compound	symmetry	case	functional	E_form [eV per atom]	measured
MnO(OH)	Cm	-	GGA-PBEsol	-1.4	MnO(OH) (monoclinic, P21/c): formation enthalpy -577 kJ/mol (298 K)
Sc3Co2ZnIn3	P-6	-	r²SCAN	-0.4	-
CdCuZr8	P4/mmm, #123	-	GGA-PBEsol	-0.1	-
Ni2YLaP2	P-3m1, #164	-	r²SCAN	-1.3	-
LaIrPH	P4/nmm	-	r²SCAN	-1.1	-
Co3S2Br2	P-4m2, #115	-	r2SCAN+rVV10	-0.5	-
α-Pd3Mg	I4/mmm, #139	-	r²SCAN	-0.5	-
AlCoBaO4	Pm, #6	-	r2SCAN+U	-2.5	-
NiCsCl3	Pm-3m, #221	-	r2SCAN+U+rVV10	-1.5	-
AuFeLi4Cl8	Cmmm, #65	-	r2SCAN+U	-1.5	-
Sn2CoHf6	P-62m, #189	-	r²SCAN	-0.4	-
VO	Cmcm, #63	-	r²SCAN	-2.2	VO (cubic, Fm-3m): formation enthalpy -432 kJ/mol
Fe2Sc13Sb3	P-6, #174	-	GGA-PBE	-0.4	-
Au2PdCl4	P-1, #2	-	r2SCAN+rVV10	-0.5	-
Fe2O3	P-3m1, #164	-	HSE	-1.7	Fe2O3 (α, R-3c): formation enthalpy -196.5 kcal/mol (298 K)
BiK3O3	Cm, #8	no spin	r²SCAN	-1.5	-
CuLiO2	Fd-3m, #227	-	r2SCAN+rVV10	-1.3	-
ordered Cs0.2Rb0.8Cl	Pmmn, #59	-	r2SCAN+rVV10	-2.2	-
C-type Lu2O3	-	-	r²SCAN	-3.9	formation enthalpy -1878.2 kJ/mol (298.15 K)
Be2Os	I4/mmm, #139	-	GGA-PBE	-0.1	-
KClO4	Cmcm, #63	-	r²SCAN	-0.7	KClO4 (orthorhombic, Pnma): formation enthalpy -433 kJ/mol, or -0.748 eV/atom
MoCsBr3	C2/c, #15	-	r2SCAN+U	-1.3	-
CaMgSi2O4(OH)4	P1	-	r2SCAN+rVV10	-2.4	-
NaBeH3	P21	-	r²SCAN	-0.3	-